## LiZr2Sb3 (P-4m2), (112) surface
r2SCAN+rVV10 results
work function: 4.1 eV

## (001) Ir3MoHf4 surface (I4/mmm)
DFT-r2SCAN results
work function: 4.0 eV

## (331) MoW3 surface (Fm-3m)
DFT-r2SCAN results
work function: 4.4 eV

## (101) Sn2Zr6O surface (P4/mnc)
DFT-r2SCAN results
work function: 4.0 eV

## (310) Sc5CN4 surface (I4/m)
DFT-r2SCAN results
work function: 4.2 eV

## (001) PdNi3Si4 surface (P21/m), ISPIN = 1
DFT-r2SCAN results
work function: 4.7 eV

## (10-11) HfLa6O12 surface (R-3)
DFT-r2SCAN results
work function: 4.5 eV

## La2NiP2 (P63/mmc), (10-12) surface, no spin
DFT-r2SCAN results
work function: 2.4 eV

## (0001) Sn6V6Gd surface (P6/mmm)
DFT-r2SCAN results
work function: 4.8 eV

## (111) Y2GeAs surface (Cmcm)
DFT-r2SCAN results
work function: 3.6 eV

## (110) Zn2Mo3N surface (P4132)
DFT-r2SCAN results
work function: 4.4 eV

## (010) HfAsTe surface (Immm)
DFT-r2SCAN results
work function: 4.9 eV

## (10-12) InY4N3 surface (P63/mmc)
DFT-r2SCAN results
work function: 2.9 eV

## (010) La3P2S surface (Immm)
r2SCAN+rVV10 results
work function: 2.7 eV

## (01-15) Y4P3 surface (R-3m)
DFT-r2SCAN results
work function: 3.1 eV

## (01-12) In2Hg2Te surface (R-3m)
r2SCAN+rVV10 results
work function: 4.2 eV